First-principles data

When a neutral vacancy on the Ta sublattice in TaTi<sub>2</sub>B<sub>6</sub> (P-31m, no. 162) (54-atom supercell) is calculated with r²SCAN, the average displacement of first-nearest-neighbor atoms away from the defect site is -0.051 Å and the largest displacement magnitude among host-lattice atoms is 0.054 Å.
When ScTiNi2 (P4/mmm) is calculated with MACE-MPA-0 (machine-learned potential), the formation energy from the elements is -0.44 eV per atom.
We ran MS2 on a neutral Se vacancy (next to 3 Cd and 1 Mg) in Mg3Cd4S4Se3 (P1) (28-atom cell, from the pure elements) (remark: doubtful: it includes the strain energy of another functional's geometry) and found that its formation energy E<sub>f</sub> is 3.04 eV.
We ran TPSS on a (110)-oriented surface of PdScLiGe (F-43m, no. 216) (8.8-Å-thick slab) and found that its vacuum work function is 2.71 eV.
We ran optB88-vdW on Ca<sub>4</sub>AsP<sub>7</sub> (Cm, no. 8) and found that its electronic density of states near the Fermi level (within about 0.4 eV) is 0.193 states/eV per atom.
When a (110)-oriented surface of chalcopyrite SnCdSb<sub>2</sub> (9.2-Å-thick slab) is calculated with SCAN+rVV10, the calculated energy gap is 0.22 eV.
When a (110)-oriented surface of Sc<sub>8</sub>C<sub>2</sub>N<sub>3</sub> (C2/m, no. 12) (5.5-Å-thick slab) is calculated with GGA-PBEsol, the vacuum work function is 3.11 eV.
We ran HSE on a (100)-oriented surface of TlKSe<sub>2</sub> (I4/mcm, no. 140) (12.0-Å-thick slab) and found that its VBM depth below vacuum is 6.18 eV.